Task: estimate the DFT (r2SCAN) result for a neutral native Ga interstitial (Ga$_{\mathrm{i}}$) in SrPd$_{2}$ZnGa (space group I$\bar{4}$m2) (25-atom cell).
Answer: maximum host-atom displacement 2.590 Å